Calculated properties

Task: estimate the r²SCAN+rVV10 result for supported Rh_6 cluster on bare β-phase Mo₂N(001) (lowest-energy structure found, unreacted with the surface) (remark: this method missed its lab check; rests on an intact structure that is metastable against reacting with the surface; the program warned about an electronic state; the slab's magnetism may be an artefact; the flat form isn't level).
Answer: energy to split into adsorbed clusters of 4 and 2 atoms 0.64 eV and energy to split into adsorbed clusters of 3 and 3 atoms 0.72 eV

Q: What does HSE06+D3(BJ)//r²SCAN+rVV10 give for a 6-atom Ir cluster on monolayer WSe2 (lowest form found, unreacted with the surface) (remark: the same calculation in r2SCAN+rVV10 missed its lab check; rests on an intact structure that is metastable against reacting with the surface)?
A: The energy to split into adsorbed clusters of 4 and 2 atoms is 4.05 eV.

Q: What does RPBE give for a cluster of 6 copper atoms on the molybdenum (110) surface with half a monolayer of oxygen ordered (2×1) in threefold hollow sites (lowest-energy structure found, unreacted with the surface) (remark: the same calculation in r2SCAN+rVV10 missed its lab check; a larger cell may hold a lower, longer shape; rests on an intact structure that is metastable against reacting with the surface)?
A: The energy to split into adsorbed clusters of 4 and 2 atoms is 0.17 eV.

Q: What does DFT (PBEsol) give for Ru_6 on ML 1T-SnS₂ (lowest-energy structure found, unreacted with the surface) (remark: the same calculation in r2SCAN+rVV10 missed its lab check; a much lower form may have been missed; a larger cell may hold a lower, longer shape; rests on an intact structure that is metastable against reacting with the surface)?
A: The energy to split into adsorbed clusters of 4 and 2 atoms is 0.59 eV and the energy to split into adsorbed clusters of 3 and 3 atoms is 2.41 eV.